1. Ge(110):H with one H per top Ge, etch step (*Ge)(*GeH)2GeI + I(g) → (*GeH)2GeI2 + *Ge• (I• breaking the Ge-Ge back bond), periodic surface cell, 1.36 nm² in area: HSE06-D3(BJ)//r2SCAN+rVV10 (remark: this method missed its lab check on barriers; its electronic state is in doubt; semilocal DFT tends to lower or remove radicals' barriers) energy barrier from the adsorbed state 0.55 eV, reverse activation energy 0.56 eV
2. (10-10) surface of AlN, otherwise clean, reaction In(CH3)2* + H* → InCH3* + CH4(g) (elimination from an adsorbed fragment; the group's CH3 leaves with the other site's H) at two bonded surface atoms (Al-H and N-In(CH3)2), simulation box cross-sectional area: 1.23 nm2: rev-vdW-DF2//r2SCAN+rVV10 (remark: not checked against measurements; a higher saddle may lie on the way; the forward barrier counts from a state in which a bond has already changed; the saddle covers only a later part of the step; the surface rearranged as it relaxed) barrier height relative to the starting point of the path 1.27 eV
3. CoCl2(10-14) with a single CoCl2 unit added, ligand transfer Cl* + Al(CH3)3 → CH3* + AlCl(CH3)2, which hands CH3 to the added Co atom (originally bonded to 4 Cl), periodic surface cell, 1.49 nm² in area: HSE06-D3(BJ)//r2SCAN+rVV10 (remark: r2SCAN+rVV10 missed its lab check on barriers; a higher saddle may lie on the way; a lower path may exist; the products lie above the transition state; the saddle covers only part of the step) energy barrier from the adsorbed state 0.20 eV, transition-state energy vs. reactants at infinite separation -0.94 eV, overall barrier including desorption (largest rise from any state to a later one) 1.63 eV
4. otherwise clean InP(110), reaction AsH3(g) + Cl* → AsH2* + HCl(g) (exchange with a surface group; the molecule's H atom bonds to the surface group's Cl atom, and the rest of the molecule stays on the surface) at a surface In atom, a neighbouring P bears H, 1.47 nm² cell: HSE06-D3(BJ)//r2SCAN+rVV10 (remark: not checked against measurements; the barrier may be largely the molecule's release from another site; the saddle may be that of another motion) energy barrier measured from the adsorbed state 1.26 eV, saddle-point energy relative to the separated reactants 0.22 eV, backward barrier from the adsorbed products 0.02 eV, overall energy barrier including desorption (largest rise from any state to a later one) 1.69 eV
5. GaF3(01-12) with one added GaF3 unit, ligand transfer F* + Hhfac → hfac* + HF, which hands hfac to the added Ga atom (originally bonded to 6 F), 2.01 nm² cell: rev-vdW-DF2//r2SCAN+rVV10 (remark: r2SCAN+rVV10 missed its lab check on barriers; a bond has opened before the start, over an unknown barrier; a lower path may exist; a surface atom is also pulled from its site; the barrier may be largely the molecule's release from another site) energy barrier from the adsorbed state 0.56 eV, transition-state energy vs. reactants at infinite separation -0.14 eV, backward barrier from the adsorbed product state 0.61 eV
6. α-cristobalite SiO2(101) at a single-silanol coverage of 4.9 groups/nm², etch step (*O)SiCl3 + HF(g) → *OH + SiCl3F(g) (HF breaking the last Si-O back bond; once the site has reacted with 2 HCl), simulation box with 1.63 nm² in-plane area: HSE06-D3(BJ)//r2SCAN+rVV10 with a CCSD(T) cluster correction (remark: r2SCAN+rVV10 missed its lab check on barriers) activation energy Ea with respect to the adsorbed reactant state 1.84 eV, relative TS energy (separated reactants = 0) 1.26 eV, backward barrier from the surface-bound products 1.47 eV
7. Si(110):H with one H per top Si, etch step (*Si)(*SiH)Si(OH)2 + OH(g) → Si-O-Si, with the radical bridging the two atoms whose bond has parted (OH• breaking the Si-Si chain bond; once the site has reacted with 1 H2O), periodic surface cell, 1.25 nm² in area: r2SCAN+rVV10 (remark: this method missed its lab check on barriers; no saddle was found; semilocal DFT tends to lower or remove radicals' barriers) barrier height measured from the initial state of the reaction path 0.00 eV
8. hydroxylated bixbyite In2O3(111), with 3.4 bridging OH per nm², reaction O-InMe2* → O-In(CH2)* + CH4 (hydrogen transfer between ligands; following O-H* + InMe3 → O-InMe2* + CH4; the grafted In is bonded to one O and one OH of the surface), 1.78 nm² cell: RPBE//r2SCAN+rVV10 (remark: not checked against measurements; a spin crossing wasn't calculated; charge probably enters the slab's conduction band, so it's sensitive to the k-mesh and method) activation barrier, largest rise from a minimum to a saddle 1.86 eV, reverse barrier height with respect to an intermediate 0.93 eV
9. hydroxylated α-Al2O3(0001) (15.3 bridging OH nm⁻²), reaction O-H* + ZrBr4 → O-ZrBr3* + HBr (first ligand exchange), simulation box cross-sectional area: 1.37 nm2: RPBE//r2SCAN+rVV10 (remark: r2SCAN+rVV10 missed its lab check on barriers; a higher saddle may lie on the way; no saddle was found) reaction barrier with respect to the adsorbed initial state 0.53 eV
10. bare monoclinic ZrO2(001), etch step CF3I(g) → CF3 (on 1 O and 1 Zr) + I (on 2 Zr), with the surface's O-Zr formed (CF3I breaking its C-I bond), 1.07 nm² cell: HSE06-D3(BJ)//r2SCAN+rVV10 (remark: not checked against measurements; the surface is metastable, as it has a lower form) energy barrier from the adsorbed state 1.88 eV, transition-state energy vs. reactants at infinite separation 1.11 eV, reverse activation energy 4.00 eV, overall energy barrier (largest energy rise from any state to any later state) 1.88 eV
11. Nb2O5 in the amorphous state, reaction Nb-O + NH3 → Nb-NH2 + H-O of one molecule with one Nb-O bond, a single typical 2.01 Å bond between the attacked Nb (bound to 5 O) and the leaving O (bound to 3 Nb, angles to the bond 105° and 124°): r2SCAN on r2SCAN+rVV10 geometries (remark: barely checked against measurements; a learned potential made the glass; other bonds change too; probably about 0.2 eV too low, to judge by coupled cluster on molecules; the search is unsure in glasses with a metal; includes the molecule's move from another atom, where it may react more easily) transition-state energy above the molecule's lowest state beside the bond 1.77 eV
12. amorphous ZnSnO3, reaction Zn-O + H2O → Zn-OH + H-O of one molecule with one Zn-O bond, at one 1.99 Å bond picked as typical, with the attacked Zn bonded to 4 O, and the leaving O to 4 Zn at angles of 90°, 109° and 113° to the bond: PBE0-D3(BJ) on r2SCAN+rVV10 geometries (remark: barely checked against measurements; a learned potential made the glass; other bonds change too; probably about 0.2 eV too low, to judge by coupled cluster on molecules; the search is unsure in glasses with a metal; includes the molecule's move from another atom, where it may react more easily) transition-state energy above the molecule's lowest state beside the bond 1.98 eV
13. a-Si3N4 with 4.3 NH2/nm² and 4.3 NH/nm², etch step (*N)Si(OH)3 + H2O(g) → *NH + Si(OH)4(g) (H2O breaking the last Si-N back bond, with a neighbouring group of the surface as the proton's relay; once the site has reacted with 2 H2O), Si site with initial Si-O bond lengths of 1.62, 1.64 and 1.64 Å and Si-N of 1.75 Å, cleavage of the 1.75 Å bond, 1.16 nm² surface cell: RPBE//r2SCAN+rVV10 (remark: r2SCAN+rVV10 missed its lab check on barriers; its edge-sharing tetrahedra may be unusually reactive; one patch of a glass that a learned potential made; one site of one small amorphous model; the surface is metastable, as it has a lower form) activation energy Ea with respect to the adsorbed reactant state 1.23 eV, relative TS energy (separated reactants = 0) 1.02 eV, backward barrier from the surface-bound products 1.69 eV, overall energy barrier (largest increase from any state to a subsequent one, including desorption) 1.23 eV
14. GaN(10-10), with one NH2 on each top Ga and one H on each top N, reaction N-H* + GaCl3 → N-GaCl2* + HCl (first ligand exchange), 0.99 nm² cell: RPBE//r2SCAN+rVV10 (remark: r2SCAN+rVV10 missed its lab check on barriers) reaction barrier with respect to the adsorbed initial state 0.56 eV, relative energy of the TS (separated reactants = 0) -0.12 eV, backward activation energy from the adsorbed product complex 0.93 eV, overall energy barrier including desorption (largest rise from any state to a subsequent one) 0.91 eV
15. bare anatase TiO2(101), reaction SiCl4 → SiCl3* + Cl* (dissociative adsorption), 1.16 nm² cell: HSE06-D3(BJ)//r2SCAN+rVV10 (remark: r2SCAN+rVV10 missed its lab check on barriers; a barrierless path may exist) reaction barrier with respect to the adsorbed initial state 0.25 eV, relative energy of the TS (separated reactants = 0) -0.58 eV, reverse activation energy 1.20 eV, overall activation energy (maximum energy increase from any state to any later state) 0.25 eV
16. In0.5Ga0.5As(110) (clean surface), etch step *Ga + *AsH2 + HBr(g) → *Ga-Br + AsH3(g) (HBr turning AsH2 into AsH3, with its Br going to Ga; once the site has reacted with 2 HBr), simulation box with 1.46 nm² in-plane area: HSE06-D3(BJ)//r2SCAN+rVV10 (remark: not checked against measurements; a lower path may exist; the alloy is an ordered stand-in) forward barrier from the starting geometry of the path 0.85 eV, relative TS energy (separated reactants = 0) 0.03 eV, backward barrier from the surface-bound products 0.08 eV
17. LiF(100) surface, ligand transfer F* + SiH4 → H* + SiH3F, which hands H to a top Li atom (originally bonded to 5 F), periodic surface cell, 1.18 nm² in area: ωB97M-V//r2SCAN+rVV10 (remark: r2SCAN+rVV10 missed its lab check on barriers; no saddle was found; the product has a lower form) energy barrier from the adsorbed state 3.62 eV, overall barrier including desorption (largest rise from any state to a later one) 3.62 eV
18. bare GaAs(110), reaction SbH3(g) → SbH2* + H* (dissociative adsorption; SbH2 goes to the Ga atom and H to the As atom) at two bonded surface atoms (bare Ga and bare As), slab model with a 1.35 nm² lateral cell: ωB97M-V//r2SCAN+rVV10 (remark: r2SCAN+rVV10 missed its lab check on barriers) energy barrier measured from the adsorbed state 1.29 eV, saddle-point energy relative to the separated reactants 0.59 eV, reverse activation energy 1.04 eV
19. amorphous Si2N2O with 1.7 NH2, 3.4 OH and 3.4 NH per nm², etch step (*O)Si(OH)3 + H2O(g) → *OH + Si(OH)4(g) (H2O breaking the last Si-O back bond; once the site has reacted with 2 H2O), at the Si that starts bonded to O at 1.62, O at 1.62, O at 1.63 and O at 1.63 Å, whose 1.62 Å bond breaks, 1.18 nm² cell: rev-vdW-DF2//r2SCAN+rVV10 (remark: r2SCAN+rVV10 missed its lab check on barriers; its edge-sharing tetrahedra may be unusually reactive; one patch of a glass that a learned potential made; one site of one small amorphous model; the surface is metastable, as it has a lower form) activation energy Ea with respect to the adsorbed reactant state 1.46 eV, relative TS energy (separated reactants = 0) 0.93 eV, backward barrier from the surface-bound products 1.09 eV
20. fivefold-coordinated site on the α-AlF3 (01-12) surface, ligand transfer F* + Si(CH3)3(NMe2) → NMe2* + SiF(CH3)3, which hands NMe2 to a top Al atom (originally bonded to 5 F), periodic surface cell, 1.92 nm² in area: HSE06-D3(BJ)//r2SCAN+rVV10 (remark: r2SCAN+rVV10 missed its lab check on barriers) energy barrier from the adsorbed state 1.49 eV, transition-state energy vs. reactants at infinite separation 0.15 eV, backward barrier from the adsorbed product state 0.64 eV
21. bare GaSb(110), reaction SiH4(g) → SiH3* + H* (dissociative adsorption; SiH3 goes to the Ga atom and H to the Sb atom) at two bonded surface atoms (bare Ga and bare Sb), slab model with a 1.58 nm² lateral cell: HSE06-D3(BJ)//r2SCAN+rVV10 (remark: r2SCAN+rVV10 missed its lab check on barriers) energy barrier measured from the adsorbed state 1.19 eV, saddle-point energy relative to the separated reactants 0.73 eV, reverse activation energy 0.69 eV, overall activation energy, largest rise from any state to a later one 1.19 eV
22. Ni(111) with 1.2×10¹⁴ Br/cm² on its terrace, etch step *Ni + *Br → NiBr(g) (the Ni is an adatom, and takes Br from the terrace), periodic surface cell, 0.83 nm² in area: r2SCAN+rVV10 (remark: not checked against measurements) activation energy Ea 0.20 eV, backward barrier from the adsorbed product state 0.20 eV
23. H-terminated 4H-SiC(0001) with bilayer steps, reaction AlCH3(g) + H* → AlH(CH3)* (insertion in a surface bond) at a surface C atom at a step's edge, slab model with a 2.62 nm² lateral cell: rev-vdW-DF2//r2SCAN+rVV10 (remark: not checked against measurements; a barrierless path may exist) energy barrier measured from the adsorbed state 1.21 eV, saddle-point energy relative to the separated reactants 0.93 eV, reverse activation energy 2.11 eV, overall activation energy, largest rise from any state to a later one 1.21 eV
24. La2Si2O7 in the amorphous state, reaction Si-O + H2S → Si-SH + H-O of one molecule with one Si-O bond, at one 1.61 Å bond between the attacked Si (bonded to 4 O) and the leaving O (bonded to 1 Si and 2 La, at 99° and 109° to the bond), selected for its low transition state: r2SCAN on r2SCAN+rVV10 geometries (remark: barely checked against measurements; a learned potential made the glass; other bonds change too; probably about 0.2 eV too low, to judge by coupled cluster on molecules; the search is unsure in glasses with a metal; includes the molecule's move from another atom, where it may react more easily; the attacked bond doesn't fully break) transition-state energy above the molecule's lowest state beside the bond 0.51 eV
25. H-saturated diamond(100)-(2×1) dimer rows, one H per dimer atom, etch step (*C)CH3 + H(g) → *C• + CH4(g) (H• breaking the last C-C back bond; once the site has reacted with 2 H2), periodic surface cell, 1.01 nm² in area: HSE06-D3(BJ)//r2SCAN+rVV10 (remark: this method missed its lab check on barriers; semilocal DFT tends to lower or remove radicals' barriers) energy barrier from the adsorbed state 0.61 eV, transition-state energy vs. reactants at infinite separation 0.59 eV, backward barrier from the adsorbed product state 4.49 eV, overall barrier including desorption (largest rise from any state to a later one) 0.61 eV
26. bare Cu(100), reaction MoCl5 → MoCl4* + Cl* (dissociative adsorption), 1.01 nm² cell: RPBE//r2SCAN+rVV10 (remark: r2SCAN+rVV10 missed its lab check on barriers; the saddle may be that of another motion) energy barrier measured from the adsorbed state 0.20 eV, saddle-point energy relative to the separated reactants -1.30 eV, reverse activation energy 0.31 eV
27. ScF3(100) at its fivefold site, ligand transfer F* + BCl3 → Cl* + BFCl2, which hands Cl to a top Sc atom (originally bonded to 5 F; already with 1 Cl in place of as many F), 1.62 nm² cell: HSE06-D3(BJ)//r2SCAN+rVV10 (remark: r2SCAN+rVV10 missed its lab check on barriers; a higher saddle may lie on the way; a lower path may exist; other bonds change too; the barrier may be largely the molecule's release from another site; the saddle covers only part of the step; the saddle may be that of another motion) energy barrier from the adsorbed state 0.93 eV, transition-state energy vs. reactants at infinite separation -0.40 eV, energy barrier of the back reaction from an intermediate 0.76 eV
28. hydrogen-covered GaP(001)-(2×2) surface, reaction Si2H6(g) + H* → SiH3* + SiH4(g) (exchange with a surface group; the molecule's Si atom bonds to the surface group's H atom, and the rest of the molecule stays on the surface) at a surface P atom, single H on every dimer, 1.18 nm² surface cell: RPBE//r2SCAN+rVV10 (remark: not checked against measurements) reaction barrier with respect to the adsorbed initial state 1.60 eV, relative energy of the TS (separated reactants = 0) 1.96 eV, backward activation energy from the adsorbed product complex 1.40 eV, overall energy barrier including desorption (largest rise from any state to a subsequent one) 1.96 eV
29. TiSi2O6 in the amorphous state, reaction Si-O + H2O → Si-OH + H-O of one molecule with one Si-O bond, for the bond that gave the lowest TS in the search: rev-vdW-DF2 on r2SCAN+rVV10 geometries (remark: barely checked against measurements; a learned potential made the glass; probably about 0.2 eV too low, to judge by coupled cluster on molecules; the search is unsure in glasses with a metal; the attacked bond doesn't fully break; includes the molecule's move from another atom, where it may react more easily) transition-state energy above the molecule's lowest state beside the bond 0.80 eV
30. bare Al(111), reaction SiCl4 → SiCl3* + Cl* (dissociative adsorption), 1.10 nm² cell: r2SCAN+rVV10 (remark: this method missed its lab check on barriers) energy barrier measured from the adsorbed state 0.92 eV, saddle-point energy relative to the separated reactants 0.56 eV, reverse activation energy 1.57 eV, overall activation energy, largest rise from any state to a later one 0.92 eV
31. InN (10-10) surface, otherwise clean, reaction CH3* + H* → CH4(g) (recombinative desorption) at two top atoms that face each other across a trough (In-CH3 and N-H), slab model with a 1.61 nm² lateral cell: r2SCAN+rVV10 (remark: this method missed its lab check on barriers) reaction barrier 1.64 eV, backward barrier from the adsorbed products 0.68 eV
32. amorphous Ta2O5 surface bearing 4.7 OH groups per nm², reaction O-H* + O-HfCl3* → (O)2HfCl2* + HCl (later ligand exchange; following O-H* + HfCl4 → O-HfCl3* + HCl; the grafted Hf is bonded to two O and one OH of the surface), slab model with a 1.27 nm² lateral cell: rev-vdW-DF2//r2SCAN+rVV10 (remark: r2SCAN+rVV10 missed its lab check on barriers; may be largely strain; one patch of a glass that a learned potential made) reaction barrier 0.88 eV, reverse barrier height with respect to an intermediate 0.21 eV, overall energy barrier including desorption (largest rise from any state to a later one) 0.96 eV